Computed values

1. alpha-quartz silicon(IV) oxide [P3221, trigonal], (N_O + Li_i) complex, charge -1, spin 1/2, about C1 symmetry, nucleus: Si with 4 O at 1.60 to 1.62 Å, 3.14 Å from the atom with the most spin: r2SCAN on HSE06 geometries (remark: this charge is never the stable one) local spin population from Voronoi analysis 0.007 electrons
2. gas-phase reaction Zr(N(CH3)2)4 + CH3 → Zr(CH3NCH2)(N(CH3)2)3 + CH4: transition-state theory with Eckart tunneling on ωB97M-V//ωB97X-D3(BJ) (remark: not checked against measurements) log10 of the high-pressure-limit rate constant (cm³ molecule⁻¹ s⁻¹) at 100 °C -17.0, log10 of the high-pressure-limit rate constant (cm³ molecule⁻¹ s⁻¹) at 200 °C -16.1, log10 of the high-pressure-limit rate constant (cm³ molecule⁻¹ s⁻¹) at 300 °C -15.5, log10 of the high-pressure-limit rate constant (cm³ molecule⁻¹ s⁻¹) at 400 °C -15.1